Computed values

LiNbO3-type nickel titanate, (11-20) surface plane, outermost layer O, subsurface O and O, from the bulk band edges by r2SCAN+U → E_vac − E_VBM 6.73 eV
gallium phosphide (GaP), complex formed by a Mg substitutional on Ga and a Ga vacancy (MgGa–VGa) by HSE06 (remark: Mg_Ga–v_Ga(0) can rearrange into a lower defect; Mg_Ga–v_Ga can rearrange into a lower defect; v_Ga can rearrange into a lower defect) → association energy (Mg_Ga⁻¹ + V_Ga⁰ + h⁺ → (Mg_Ga-V_Ga)⁰, positive = bound) 0.86 eV
Sr2MgReO6 (space group I4/m), (100) surface, ending in O over O by r²SCAN → atom-projected moment m of the Re atoms closest to the surface 0.26 Bohr magnetons
monoclinic zirconia, complex formed by a Mg substitutional on Zr and a Ta substitutional on Zr (MgZr–TaZr) by HSE06 (remark: the host may rearrange around Mg_Zr–Ta_Zr(+2); shallow levels aren't counted) → highest stable charge state q_max 2 e